Computed values

formula	symmetry	case	method	remark	formation energy from the elements [eV/atom]
ZrTi3Si3Ge	Pm	-	PET-OMat-S (machine-learned potential)	-	-0.8
ZrSi3C4	Amm2	-	MACE-MPA-0 (machine-learned potential)	-	0.0
HfTiAsSb	P3m1	P3m1 configuration, 38% heteroatomic pairs	r2SCAN-L	doubtful: it includes the strain energy of another functional's geometry	-0.8
Mg2SnGeO4	Cm	-	PBEsol+D3(BJ)	doubtful: it includes the strain energy of another functional's geometry	-1.8
TaPt3	Fm-3m	-	RPA@r2SCAN	-	-0.4
GeC2O4	C2/c	-	r2SCAN+rVV10	-	-1.2
Ti3MoCu3	R3m	-	DFT (PBEsol)	-	0.1
LaMn2Sn2	I4/mmm	-	SCAN+rVV10	doubtful: it includes the strain energy of another functional's geometry	-0.5